Simulation summary

PBEsol gives the (010) surface of Pb4SSe3 in C2/m (6.4 Å film) a work function of 4.32 eV.
PBEsol predicts that the (110) surface of Pd2TiZn3 in P4mm (slab thickness = 4.5 Å) has a work function of 4.47 eV.
r²SCAN+rVV10 predicts that the (110) surface of Pt5WZn4 in P4/mmm (slab thickness = 7.9 Å) has a work function of 4.90 eV.
r2SCAN predicts that the (100) surface of Ag2Au5 in C2/c (slab thickness = 12.8 Å) has a work function of 4.89 eV.